Computed values

formula	space group	case	theory	remark	result
an N dangling bond (backed by two Si and one Ga) with added F near the interface of Si3N4 on the polar faces of Al0.25Ga0.75N	-	1.3 Å into the amorphous Si3N4 from interface 1, the metal face, (0001), of Al0.25Ga0.75N against Si3N4	HISS	one site in one model; the site was built around H, so may be tight; a lower structure may be missing; the passivant doesn't stay bonded at the defect; the defect moves or rebonds away from this site; not checked against measurements	final-minus-initial energy of the passivation reaction, exchanging atoms with molecular F2, at EF = Ev + Eg/2 of Al0.25Ga0.75N -1.99 eV; HF-based passivation reaction energy with 1/2 H2 by-product (negative if exothermic), Fermi energy at mid-gap of Al0.25Ga0.75N 1.05 eV
pristine Mo(100) after an uptake of 1.3 N atoms nm⁻²	-	recoil ejection of Mo from the surface, single MD trajectory, 6.792 eV outward normal recoil of Mo (9 Mo-Mo, 1 Mo-N surface bonds, depth 0.60 Å below the top atom), cell area 0.79 nm², 0 K	r²SCAN molecular dynamics	-	perpendicular kinetic energy E⊥ of Mo at 15.27 fs 5.82 eV; perpendicular kinetic energy E⊥ of Mo at 31.71 fs 4.58 eV; perpendicular kinetic energy E⊥ of Mo at 48.55 fs 3.42 eV; perpendicular kinetic energy E⊥ of Mo at 68.2 fs 2.36 eV; perpendicular kinetic energy E⊥ of Mo at 93.46 fs 1.48 eV; perpendicular kinetic energy E⊥ of Mo at 127.15 fs 0.87 eV
zinc blende GeSi	-	Au interstitial (Au_i), ordered model, q = +1, n_def = 1×10²⁰ cm⁻³, without phonon-carrier scattering	HSE06 (partly with r²SCAN force constants) + T-matrix and Boltzmann transport	the same calculation in r2SCAN missed its lab check on dopants that give free carriers; may not be converged in the phonon mesh; the real, disordered material conducts heat much less well; rough, as an atom is too loosely held to be harmonic	κph at T = 200 K 37.4 W/(m K); κph at T = 400 K 25.0 W/(m K); κph at T = 600 K 20.2 W/(m K)
fluorinated m-ZrO2(-111) at 18.0 F/nm²	-	etch step *ZrF4 + HCl(g) → *ZrF4-Cl + H (on 1 O), where Cl is shared with Zr (HCl splitting its H-Cl bond), r(Zr–O) 1.97, 1.99 and 2.24 Å, r(Zr–F) 2.02, 2.07, 2.16 and 2.36 Å in the initial state, 1.33 nm² cell	HSE06-D3(BJ)//r²SCAN+rVV10	not checked against measurements; a lower path may exist; the product is barely a minimum; the saddle may be that of another motion; the surface is metastable, as it has a lower form	backward activation energy Ea,b 0.00 eV
the reaction SiH2I2* → SiH2I* + I* on Si-terminated TaSi2(10-12) precovered with 3.9 N(CH3)2 per nm²	-	1.53 nm² cell	harmonic transition-state theory on optB88-vdW//rev-vdW-DF2	the same calculation in rev-vdW-DF2 missed its lab check on clean surfaces' barriers; the surface itself rearranges; the layer rearranges into a higher form than its reference, and a lower one may exist; an adsorbed state may be short-lived; only an estimate, as no saddle converged	300 °C reverse rate constant per site at unit coverages, log10(k/s⁻¹) 0.1
alpha-cristobalite SiO2 (101) surface carrying 4.9 × 10¹⁴ single silanols/cm²	-	gain peak (mostly the Si-O stretch of O bonded to Al and Si) in the infrared difference spectrum (after less before, reacting groups only, field normal to the surface, 20 cm-1 line width) of the step O-SiMe3* + AlMe3 → O-AlMe2* + SiMe4 (earlier: SiMe3(NMe2) binds at O-H and loses NMe2 as HNMe2), slab model with a cell area of 1.6 nm²	r²SCAN+rVV10	not checked against measurements; the product may have lower forms	IR intensity gain per cell, expressed as a single line of equal peak height 5.6 km/mol
one B atom on free-standing 1H-MoS2 monolayer containing one O_S substitution in the upper S sublayer	-	where it ends up when dropped from above	r²SCAN+rVV10	-	maximum guest harmonic frequency in the rigid-sheet approximation 1067 cm^-1
Ti2AlC	P6_3/mmc	P interstitial (P_i), most favorable position, P surrounded by 3 Al and 6 Ti atoms, supplied by PH3 decomposition with H2 evolution	r2SCAN	not checked against measurements	solution energy E_sol excluding zero-point energy -0.45 eV; zero-point-corrected energy of solution ΔE_sol -0.64 eV
the reaction CH3C(CH2)CH3* → CH3C(CH2)CH2* + H* on Al-terminated NiAl(100)	-	-	optB88-vdW//rev-vdW-DF2	not checked against measurements	reaction energy for separately adsorbed reactants and products -0.43 eV
amorphous InGaO_x (In/Ga = 1/1)	-	O atom (of a hydroxyl; neighbours Ga at 1.90 Å (which has 5 O), In at 2.08 Å (5 O); H at 0.966 Å; 0.97 Å from the defect) at interstitial H (charge +1; as a hydroxyl; nearest metals In at 2.5 Å, Ga at 2.5 Å, Ga at 2.7 Å, Ga at 3.1 Å and Ga at 3.1 Å)	r2SCAN	not checked against measurements; a learned potential made the glass; includes a lasting rearrangement of the glass; without the cell's charged background, about 0.2 eV higher per unit of positive charge; with the core hole its sign may differ	initial-state O 1s core-level shift (CLS) from the mean O binding energy in the defect-free film 0.90 eV; ΔEB(O 1s, initial state) with respect to the same site in the defect-free cell 0.71 eV
amorphous indium gallium zinc oxide with an atomic ratio of In:Ga:Zn = 5:1:3	-	random atom, defect-free	r²SCAN ΔSCF	not checked against measurements; a learned potential made the glass	mean O 1s binding-energy shift of the 8 sites coordinated by 3 In and 1 Zn, referenced to the mean for O in the defect-free film -0.12 eV; mean shift in O 1s core-electron binding energy (ΔCEBE) across the 3 sites whose first coordination shell is 1 In, 1 Ga and 2 Zn, measured from the O average in the defect-free film 0.24 eV; mean O 1s binding-energy shift of the 3 sites coordinated by 1 In and 3 Zn, referenced to the mean for O in the defect-free film -0.04 eV; average Zn 2p binding energy shift of 12 sites with respect to the Zn average in the defect-free film -0.06 eV; Zn 2p core-level binding energy shift relative to the Zn average in the defect-free film (minimum over 12 sites) -0.39 eV
AlN(10-10) with NH2 and H coadsorbed one per site on all first-layer Al and N atoms respectively	-	band of the Al-N stretch of NH2 bonded to Al (2 modes per cell) at the reacting site before the step N-H* + SiMe3(NMe2) → N-SiMe3* + HNMe2, slab model with a cell area of 0.9 nm²	r²SCAN+rVV10	-	harmonic vibrational frequency (intensity-weighted average) 733 cm^-1; ω_harm (D in place of H) 706 cm^-1
hydroxylated anatase-phase TiO2 (001), terminal OH site density 4.7 per nm²	-	reaction O-H* + O-Ti(C5Me5)(OMe)2* → (O)2Ti(C5Me5)(OMe)* + MeOH (later ligand exchange; following O-H* + Ti(C5Me5)(OMe)3 → O-Ti(C5Me5)(OMe)2* + MeOH; the grafted Ti is bonded to one O of the surface), 1.28 nm² simulation cell	r²SCAN+rVV10	not checked against measurements	ΔE to the non-interacting products (reaction energy) 0.59 eV; ΔEr at the best site identified, products at infinite separation 0.41 eV; energy change of reaction up to the adsorbed products 0.09 eV; desorption energy of the volatile product 0.49 eV
hafnium diboride (HfB2)	P6/mmm	Ir diffusion by exchange with a vacancy, substitutional on the Hf site, paired with V_Hf	RPBE on r²SCAN geometries	the same calculation in r2SCAN missed its lab check; may not be converged with the cell's size	activation energy of diffusion at a fixed vacancy concentration 4.27 eV
clean monoclinic HfO2(-111) surface	-	Cl atom (in Cl3Si; bonded to Si, and to Hf of the surface) of the adsorbed product of the step SiCl4 → SiCl3* + Cl*, adsorbate coverage of 0.76 per nm²	HSE06 ΔSCF on r²SCAN+rVV10 geometries	its lab check passed, but had no case like this; the product may have lower forms	Cl 2p3/2 binding energy (referenced to the vacuum level of the adsorbate-free surface, calibrated to one measured line) 205.64 eV
substitutional nitrogen impurity (N_O) in amorphous InGaZnO4	-	replacing O at a site with unrelaxed neighbours Ga at 1.92 Å, Zn at 2.00 Å, Ga at 2.11 Å, In at 2.25 Å	HSE06 (relaxed in HSE06)	a learned potential made the glass; not checked against measurements, and a related check on crystals missed; one site in one model	Ec − ε(0/+) 0.67 eV; ε(0/+) − Ev 1.79 eV
amorphous InGaO_x (In/Ga = 1/5)	-	Ga atom (bonded to 5 O; to 4 O without the defect; 3.87 Å from the defect) at an O vacancy (charge 0; the missing O was bonded to 3 Ga; nearest metals Ga at 1.9 Å, Ga at 2.2 Å, Ga at 2.4 Å, Ga at 2.6 Å and Ga at 3.9 Å)	r2SCAN	not checked against measurements; a learned potential made the glass; with the core hole its sign may differ	initial-state Ga 1s core-level shift (CLS) from the mean Ga binding energy in the defect-free film 0.11 eV; ΔEB(Ga 1s, initial state) with respect to the same site in the defect-free cell -0.28 eV
interstitial Cu at the Σ7 (21-30) twin boundary in WC-type TaN	-	one solute atom per 0.90 nm²	PBEsol	not checked against measurements; it's nearly two separate defects in one place	E_seg at the most stable site, relative to a bulk TaN interstitial site (negative = bound) -5.98 eV
amorphous GaZnO_x (Ga/Zn = 2/1)	-	O atom (bonded to 2 Ga and 1 Zn; 3.36 Å from the defect) at an O vacancy (charge 0; the missing O was bonded to 2 Ga and 1 Zn; nearest metals Ga at 1.4 Å, Ga at 1.5 Å, Zn at 2.1 Å, Zn at 3.1 Å and Ga at 3.1 Å)	r2SCAN	not checked against measurements; a learned potential made the glass; with the core hole its sign may differ	initial-state O 1s core-level shift (CLS) from the mean O binding energy in the defect-free film 0.29 eV; ΔEB(O 1s, initial state) with respect to the same site in the defect-free cell -0.21 eV
prereactive complex in the gas-phase abstraction reaction of Zn(C2H5)2 with NH2 forming Zn(CH3CH)(C2H5) and NH3	-	spin doublet	ωB97M-V//ωB97X-D3(BJ)	not checked against measurements	relative enthalpy at 298 K (vs. separated reactants) -94.9 kJ mol⁻¹
layered hexagonal (held flat) AlN with Hf on 6.25% of the cation sites and compensating vacancies on 2.08% of the cation sites	-	clamped to the wurtzite phase's (0001) plane at +3% biaxial strain, one quasi-random Al44Hf3N48 cell	PBEsol	not checked against measurements	total energy difference with respect to the wurtzite-phase film 133.8 meV per formula unit
amorphous GaZnO_x (Ga/Zn = 1/1)	-	Zn atom (bonded to 5 O; to 4 O without the defect; 2.56 Å from the defect) at interstitial H (charge -1; as a hydroxyl; nearest metals Zn at 2.6 Å, Ga at 2.6 Å, Zn at 2.7 Å, Zn at 2.8 Å and Ga at 2.9 Å)	r2SCAN	not checked against measurements; a learned potential made the glass; metals trap two of the electrons; without the cell's charged background, about 0.2 eV higher per unit of positive charge; with the core hole its sign may differ	initial-state Zn 1s core-level shift (CLS) from the mean Zn binding energy in the defect-free film -0.43 eV; ΔEB(Zn 1s, initial state) with respect to the same site in the defect-free cell -0.81 eV
CH3OH adsorbed on Ir(100)	-	-	r²SCAN+rVV10//rev-vdW-DF2	the same calculation in rev-vdW-DF2 missed its lab check	adsorption energy ΔE_ads (exothermic negative) -0.93 eV; formation energy w.r.t. CH4(g) + H2O(g) + H2(g) 0.35 eV
SrO-terminated (001) surface of tetragonal SrTiO3, bare before adsorbing 9.9 HBr per nm²	-	removal of one surface atom as H2O(g), in-plane supercell area: 1.21 nm2	rev-vdW-DF2//r²SCAN+rVV10	not checked against measurements; a lower structure may exist; a rebuilt layer, which a real surface needn't reach; an upper bound	minimum removal energy over the sites sampled, any ligands coming from the surface 1.65 eV
periclase (magnesium oxide)	-	Au replacing Mg (Au_Mg), μ_tot(q = 0) = 1 μB, μ_tot(q = -1) = 0 μB	DD-r²SCAN	such values missed their lab check	FWHM at 0 K of the luminescence from electron capture by a centre of charge 0 0.76 eV; full width at half maximum of the emission band at 0 K for hole capture at charge -1 0.69 eV
interstitial H near the interface of Al2SiO5 on GaN(0001)	-	0.3 Å into the GaN from interface 2, the N face, (000-1), of GaN against Al2SiO5, bonded to 1 N at charge +1, bonded to 1 Si at charge -1	r2SCAN	one site in one model; a metastable level in HSE06; the H stays a proton, with its electrons on the stack's own atoms; the same calculation in HSE06 missed its lab check	Et − Ev (0/-1), GaN 1.80 eV
oxygen vacancy (V_O) close to the interface of gallium-terminated GaAs(001) with HfO2	-	0.1 Å into the GaAs from interface 1, the upper cation-terminated (001) face of GaAs against HfO2, total charge 0, reaction: the O vacancy + H2 → 2 H on its cations	HISS	one path at one site in one model; not checked against measurements	activation barrier in the forward direction 1.65 eV
Ga vacancy with added 2 H near the interface of Al2O3 on GaN(0001)	-	distance from interface 1 3.4 Å, within GaN, (0001) Ga-face in contact with Al2O3	r2SCAN	one site in one model; one charge is only metastable; includes a wider rearrangement of the stack; an unsure charge correction; the same calculation in HSE06 missed its lab check	Et − Ev (+5/+3), GaN -0.11 eV
WC	P-6m2	Sb migration by the vacancy mechanism, on C's site, paired with a vacancy of C	optB86b-vdW on r²SCAN geometries	the same calculation in r2SCAN missed its lab check	activation energy of diffusion at a fixed vacancy concentration 3.70 eV
hexagonal lanthanum oxide	P-3m1	O self-interstitial paired with Y replacing La (O_i–Y_La), charge -1, spin 1/2, about Cs symmetry, nucleus: Y with 7 O at 2.17 to 3.03 Å, part of the defect, 2.17 Å from the atom with the most spin	HSE06	this charge is never the stable one; the isotropic part lacks core polarization	isotropic part of the ⁸⁹Y hyperfine tensor 1.84 MHz; A_dip(⁸⁹Y) (A∥ = A_iso + 2A_dip) -0.87 MHz
amorphous GaZnO_x (Ga/Zn = 5/1)	-	Ga atom (bonded to 4 O; 1.64 Å from the defect) at an O vacancy (charge 0; the missing O was bonded to 3 Ga; nearest metals Ga at 1.6 Å, Ga at 1.6 Å, Ga at 2.9 Å, Zn at 3.7 Å and Ga at 3.7 Å)	r2SCAN	such values missed their lab check; a learned potential made the glass	⁷¹Ga quadrupolar coupling constant C_Q 22.0 MHz; asymmetry parameter η of the electric field gradient tensor 0.28
amorphous GaZnO_x (Ga/Zn = 1/5)	-	O atom (bonded to 1 Ga and 3 Zn; 2.45 Å from the defect) at an O vacancy (charge +2; the missing O was bonded to 1 Ga and 2 Zn; nearest metals Ga at 2.4 Å, Zn at 2.7 Å, Zn at 2.7 Å, Zn at 2.7 Å and Zn at 2.8 Å)	r2SCAN	not checked against measurements; a learned potential made the glass; without the cell's charged background, about 0.2 eV higher per unit of positive charge; with the core hole its sign may differ	initial-state O 1s core-level shift (CLS) from the mean O binding energy in the defect-free film 0.82 eV; ΔEB(O 1s, initial state) with respect to the same site in the defect-free cell 0.70 eV